Calculated properties

Crystal  System  Theory  Remark  Result
an N dangling bond (backed by two Si) near the interface of Si3N4 on the polar faces of GaN  2.4 Å into the amorphous Si3N4 from interface 2, the N face, (000-1), of GaN against Si3N4, total charge +1, reaction: N-H + H on an anion → bare N + H2  HISS  one path at one site in one model; the atom ends bonded to another, not bare; HSE06 and r2SCAN have different tops; not checked against measurements  backward barrier 1.26 eV
N-adatom 2×2 surface of GaN(0001), covered with H  reaction SiH2Cl2(g) + H* → SiH2Cl* + HCl(g) (exchange with a surface group; the molecule's Cl atom bonds to the surface group's H atom, and the rest of the molecule stays on the surface) at a surface N adatom, 1.05 nm² cell  ωB97M-V//r2SCAN+rVV10  not checked against measurements; a higher saddle may lie on the way; the saddle covers only a later part of the step; the saddle covers only part of the step; the saddle may be that of another motion  reverse reaction barrier relative to the adsorbed product state -0.05 eV
(01-12)-oriented InF3 surface  ligand transfer F* + SiCl4 → Cl* + SiFCl3, which hands Cl to a top In atom (originally bonded to 6 F; already with 1 Cl in place of as many F), 1.17 nm² cell  ωB97M-V//r2SCAN+rVV10  r2SCAN+rVV10 missed its lab check on barriers; a lower path may exist; other bonds change too  activation energy of the reverse reaction, measured from the adsorbed products 1.15 eV
an O vacancy near the interface of Al2O3 on 4H-SiC(0001)  5.4 Å into the amorphous Al2O3 from interface 1, the Si face, (0001), of 4H-SiC against Al2O3, total charge +1, reaction: H in the O vacancy → the vacancy + H on a nearby anion  HSE06  one path at one site in one model; the products have a lower arrangement; not checked against measurements  backward barrier 1.39 eV; energy change of the reaction (products minus reactants) 0.87 eV